tetragonal W$_6$PtPd (P4/mmm, no. 123) was studied in DFT-PBE, where its ΔE$_f$ equals 0.1 eV/atom.

Within DFT (r2SCAN), rutile-type zirconia (remark: doubtful: it includes the strain energy of another functional's geometry) is found to have a ΔE$_f$ of -3.7 eV/atom. Experiment gives ZrO2 (phase not stated) a formation enthalpy of -1097.5 kJ/mol, or -3.7916 eV/atom (298 K).

tetragonal Cd$_5$Se$_4$Te (I$\bar{4}$m2, no. 119) was studied in r²SCAN+rVV10, where its ΔE$_f$ equals -0.7 eV/atom.

monoclinic TiHfCN (Cm, no. 8) was studied in rev-vdW-DF2 (remark: doubtful: it includes the strain energy of another functional's geometry), where its ΔE$_f$ equals -1.5 eV/atom.